DFT results

PBEsol gives tetragonal Co-Pt-Ni compound Co3Pt2Ni3 [P4mm] a near-Fermi-level density of states (DOS, window half-width ≈ 0.4 eV) of 1.239 states/eV per atom, a spin polarisation of the electronic states near the Fermi level of -49.80 % and a maximum local spin moment of 1.765 μ_B.